First-principles data

Formula, Symmetry, Functional, Calculated density [g/cc]
cubic Cu7 Zn16 Zr6, #225, r2SCAN, 7.85